{"compound": "amorphous phase of In-Ga-Zn-O with 10:1:1 cation stoichiometry", "system": "hydroxyl's H at an O vacancy holding two H (charge +2)", "method": "HSE06 on r2SCAN geometries", "remark": "such values missed their lab check, which had only other elements; a learned potential made the glass", "arithmetic mean of the ²H C_Q magnitudes at 4 sites [MHz]": 0.233, "lowest absolute value of C_Q(²H) across 4 sites [MHz]": 0.126, "²H quadrupole coupling e²qQ/h (C_Q), largest magnitude among 4 sites [MHz]": 0.303, "²H NQCC (C_Q) magnitude scatter (1σ, N = 4 sites) [MHz]": 0.084}
{"compound": "amorphous phase of In-Ga-Zn-O with 1:3:2 cation stoichiometry", "system": "Ga atom (bonded to 5 O; 3.84 Å from the defect) at an O vacancy holding one H (charge +1; as H on metal; the missing O was bonded to 1 Ga and 3 Zn; nearest metals Ga at 1.7 Å, Zn at 2.1 Å, Zn at 2.1 Å, Zn at 2.3 Å and Ga at 3.0 Å)", "method": "HSE06 on r2SCAN geometries", "remark": "such values missed their lab check; a learned potential made the glass", "⁷¹Ga NMR quadrupolar coupling parameter C_Q [MHz]": -19.8}
{"compound": "(allyl)(cyclopentadienyl)palladium adsorbed on bare Cu(111)", "system": "coverage 1.14 × 10¹⁴ cm⁻², molecular state", "method": "r2SCAN+rVV10", "remark": "partly dissociated, with a bond stretched by over 18%", "distortion energy of the surface on adsorption [eV]": 0.26, "ΔE_def of the adsorbate [eV]": 3.46, "interaction energy of the deformed adsorbate and surface [eV]": -5.21, "nonlocal dispersion contribution to the adsorption energy [eV]": -0.81}
{"compound": "c-boron nitride", "system": "Si in an interstitial position, neutral charge state", "method": "HSE06 hybrid DFT", "remark": "from a small supercell, whose images affect the defect strongly", "interatomic separation r(Si-N) for the 2 N atoms closest to Si [Å]": 1.72, "harmonic silicon–nitrogen stretch constant for the 2 closest nitrogen atoms [eV/Å²]": 20.7, "Si–N distance (3rd nearest N atom) [Å]": 1.76, "Si–N stretching force constant for the 3rd nearest N atom [eV/Å²]": 16.0, "d(Si–N) for the 4th nearest N atom [Å]": 1.87, "bond-stretching force constant k between Si and its 4th closest N atom [eV/Å²]": 5.7}
{"compound": "180° domain boundary on (10-10) in wurtzite AgI", "system": "IDB* boundary on {10-10}, -3% equibiaxial strain ⊥ c", "method": "LDA on r2SCAN+rVV10 geometries", "remark": "not checked against measurements; the cell's two walls may interact; sensitive to the k-mesh; a lower form on the path isn't counted", "γDW [mJ/m²]": -72.7}
{"compound": "Ni replacing Al at the (101)[010] STGB in θ-CuAl2", "system": "Γ = 1/0.92 atoms/nm²", "method": "r2SCAN meta-GGA", "remark": "not checked against measurements; a lower structure of the clean boundary exists", "impurity segregation energy at the most favourable site with respect to a substitutional lattice site in bulk CuAl2 (negative = exothermic) [eV]": -0.85}
{"compound": "gas-phase dissociation InHMeCl⁺ → InMeCl + H⁺", "method": "ωB97M-V//ωB97X-D3(BJ)", "remark": "not checked against measurements", "energy of dissociation at 0 K [eV]": 7.08}
{"compound": "second transition state in the aqueous oxidation of the Si-Si bond of SiH(SiH3)2-SiH3 (a cluster model of silicon) by HO2⁻", "system": "3 further explicit waters, etchant at 1 mol/L, multistep oxidation; at this point: Si-O forms, Si-Si breaks, O-O breaks and H transfer", "method": "B3LYP-D4/C-PCM", "length of the Si–Si bond to the leaving group [Å]": 2.509, "modulus of the imaginary frequency ωi [cm^-1]": 259, "length of the forming Si–O bond [Å]": 2.649, "bond angle between the attacking and departing groups [degrees]": 40}
{"compound": "production of OAc⁻ plus In(OAc)2 by dissociative attachment of a free electron to vapor-phase In(OAc)3", "method": "B2GP-PLYP-D3(BJ)//ωB97X-D3(BJ)", "remark": "not checked against measurements", "thermodynamic threshold energy at 0 K [eV]": 0.97}
{"compound": "gas-phase dissociation CuF(dmap)⁺ → CuF⁺ + dmap", "system": "dmap: 1-dimethylamino-2-propoxo", "method": "ωB97M-V//ωB97X-D3(BJ)", "remark": "not checked against measurements; a ground state's spin is unsure; the ion is at best metastable", "energy of dissociation at 0 K [eV]": 5.14}
{"compound": "interstitial O in amorphous In-Ga oxide (In:Ga = 3:1)", "system": "at a site where it rests at charge 0 as a peroxide ion, with O bonded to In at 2.11 Å, In at 2.13 Å, and O bonded to In at 2.12 Å, Ga at 2.14 Å", "method": "r2SCAN meta-GGA", "remark": "a learned potential made the glass; not checked against measurements, and a related check on crystals missed; a single hole may be bound too weakly; one site in one model; includes a lasting rearrangement of the glass", "trap depth Ec − Et (0/1-) [eV]": 0.49, "trap level Et − Ev (0/1-) [eV]": 0.80}
{"compound": "gas-phase reaction Si(CH3)3(N(CH3)2) + Si(CH3)(OSiH3)3 → Si(CH3)4 + Si(OSiH3)3(N(CH3)2)", "system": "second reactant: a molecular model of a methyl; surface modeled: a low-k organosilicate", "method": "r2SCAN-D4//ωB97X-D3(BJ)", "remark": "not checked against measurements", "enthalpy of activation at 298 K (singlet pathway, from separated reactants) [kJ/mol]": 221.1}